DFT results

Q: What does r2SCAN+rVV10 give for ZrS₂ (space group R3̄m)?
A: The calculated minimum vertical band gap is 1.839 eV.

Q: What does DFT-PBEsol give for W4N3 (space group Cmmm)?
A: The calculated VBM–CBM gap is 0.00 eV.

Task: estimate the HSEsol result for TaTi₂Se₆ (space group C2/m) ((001) biaxial strain, ε = -1.2%).
Answer: calculated VBM–CBM gap 0.00 eV

Task: estimate the DFT-HSE06 result for In₅AlN₃As₃ (space group P3m1) (shear strain of +4.5% between the [0001] and [112̄0] directions).
Answer: DOS near E_F (about ±0.4 eV) 0.060 states/eV per atom